Simulation summary

compound; space group; system; method; remark; formation energy [eV]
Y-Au-Ag compound Y3Au2Ag3; P31m, trigonal; neutral interstitial H (H_i), 24-atom supercell, referenced to the pure elements; MACE-MPA-0 (machine-learned potential); -; -0.28
Ti4C2AsP; P-6m2, hexagonal; neutral C antisite on the As site (C_As), 32-atom supercell, referenced to the pure elements; HSE06; doubtful: it includes the strain energy of another functional's geometry; 3.26
Ca-Ga-Al compound Ca5Ga2Al; Fmmm, orthorhombic; neutral Ca vacancy defect (Vac_Ca) (14-fold site), 32-atom supercell, referenced to the pure elements; r2SCAN; -; 1.48
Pd-Sn compound Pd3Sn; I4/mmm, tetragonal; neutral Sn vacancy defect (Vac_Sn), supercell size: 32 atoms, chemical potential limit: Pd-rich; r2SCAN+SOC; doubtful: it includes the strain energy of another functional's geometry; 1.03